First-principles data

At the PBE+D3(BJ) level, a 2D slab of BiSbSe$_2$Te (bilayer, 0° twist, Se atop Te) shows an adhesion energy between the two layers of 0.417 J/m². According to PBE+D3(BJ), a 2D slab of Sb$_2$SeTe$_2$ (bilayer, one layer rotated by 180°, Te directly above Sb) has an adhesion energy between the two layers of 0.416 J/m².